Calculated properties

Calculations on Sc4IrZnGa2 (space group R-3m) with r2SCAN yield a mean interband ε2 from 800 to 2500 nm of 32.
Calculations on SrCu2BSe4 (space group I-42m, #121) with r2SCAN yield a mean interband ε2 from 800 to 2500 nm of 7.8.
With r2SCAN, we obtain for Ti6MoIr5 (space group Cmmm, #65) a mean interband ε2 from 800 to 2500 nm of 28.
With r2SCAN, we obtain for SrGa2Al2 (space group I4/mmm) a mean interband ε2 from 800 to 2500 nm of 20.
With r2SCAN, we obtain for Fe2Ir (space group Cmcm) a mean interband ε2 from 800 to 2500 nm of 33.
With r2SCAN, we obtain for LaRhAu2 (space group I4/mmm) a mean interband ε2 from 800 to 2500 nm of 18.
Calculations on ordered Hf0.5Zr2.5Ru2 (space group P4/mmm, #123) with r2SCAN yield a mean interband ε2 from 800 to 2500 nm of 41.
Calculations on Pd8AuTe2 (space group C2/m, #12) with r2SCAN yield a mean interband ε2 from 800 to 2500 nm of 45.
With r2SCAN, we obtain for Y3Rh4B4C3 (space group I4/mmm) a mean interband ε2 from 800 to 2500 nm of 24.
Calculations on YbRu2Ge2 (space group I4/mmm, #139) with r2SCAN yield a mean interband ε2 from 800 to 2500 nm of 25.
Calculations on TaRuRhPt (space group Pmmm) with r2SCAN yield a mean interband ε2 from 800 to 2500 nm of 30.
Calculations on Zr6MoZn5 (space group Cmmm, #65) with r2SCAN yield a mean interband ε2 from 800 to 2500 nm of 31.
With r2SCAN, we obtain for ScPd12In3 (space group P4/mmm, #123) a mean interband ε2 from 800 to 2500 nm of 35.
With r2SCAN, we obtain for LaMgSn (space group P63/mmc, #194) a mean interband ε2 from 800 to 2500 nm of 27.
Calculations on Y2Sc2Si2N (space group I4/mmm) with r2SCAN yield a mean interband ε2 from 800 to 2500 nm of 18.
With r2SCAN, we obtain for Zr9Ni11 (space group I4/m, #87) a mean interband ε2 from 800 to 2500 nm of 44.